Computed values

non-crystalline Hf21.7Al15.1O57.5N5.7 by r2SCAN+rVV10 (remark: a learned potential made the glass) => density ρ 7.411 g/cc, modulus of elasticity in tension 146 GPa, avg. CN of cations 5.64, bond length averaged over all bonds 2.020 angstrom, E_form -3.34 eV atom⁻¹